Computed values

When NiRuSbTe3 [No. 4] is calculated with r2SCAN, the bulk elastic modulus is 86 GPa.
We ran r2SCAN on the Zn3AsTe2(110) surface [No. 36] and found that its surface energy per unit area is 0.37 J m⁻².
When kotoite-type cadmium orthoborate is calculated with HSE06, the theoretical Eg (direct) is 3.22 eV, the theoretical band gap with SOC is 3.22 eV, the density ρ is 5.80 g/cm^3 and the formation energy ΔEcp relative to the most competing phases is -13 meV per atom.
We ran r2SCAN on ScV2O4 [R3m] (remark: the magnetic order is undecided) and found that its total magnetic moment per atom is 0.29 μB per atom.